Calculated properties

* Sr2BiGaS5 in Cmc21, at 300 K: r2SCAN+rVV10 third-order force as a percentage of the second-order force for classical thermal displacements 20, 4ph percentage of the scattering rate of heat-carrying modes 11, 100 × κ_C/(κ_P + κ_C) 10
* trigonal Ba3CoO9Ta2 in P-3m1, at a temperature of 600 K: r2SCAN+U third-order force as a percentage of the second-order force for classical thermal displacements 21, 4ph percentage of the scattering rate of heat-carrying modes 11, 100 × κ_C/(κ_P + κ_C) 20
* PbMgF6 in R-3, at 300 K: r²SCAN third-order force as a percentage of the second-order force for classical thermal displacements 20, 4ph percentage of the scattering rate of heat-carrying modes 11, 100 × κ_C/(κ_P + κ_C) 6
* tetragonal Bi2BrHoO4 in P4/mmm, at a temperature of 300 K: r²SCAN third-order force as a percentage of the second-order force for classical thermal displacements 15, 4ph percentage of the scattering rate of heat-carrying modes 10, 100 × κ_C/(κ_P + κ_C) 3
* monoclinic LaS6Y3 in P21/m, at a temperature of 300 K: r²SCAN third-order force as a percentage of the second-order force for classical thermal displacements 17, 4ph percentage of the scattering rate of heat-carrying modes 4, 100 × κ_C/(κ_P + κ_C) 7
* AgIn5S8 in F-43m, at 600 K: r²SCAN third-order force as a percentage of the second-order force for classical thermal displacements 28, 4ph percentage of the scattering rate of heat-carrying modes 16, 100 × κ_C/(κ_P + κ_C) 23
* matlockite-type BrFSr, at a temperature of 300 K: r²SCAN third-order force as a percentage of the second-order force for classical thermal displacements 18, 4ph percentage of the scattering rate of heat-carrying modes 14, 100 × κ_C/(κ_P + κ_C) 5
* orthorhombic ErGeNaO4 in Pnma, at a temperature of 300 K: r²SCAN third-order force as a percentage of the second-order force for classical thermal displacements 15, 4ph percentage of the scattering rate of heat-carrying modes 5, 100 × κ_C/(κ_P + κ_C) 6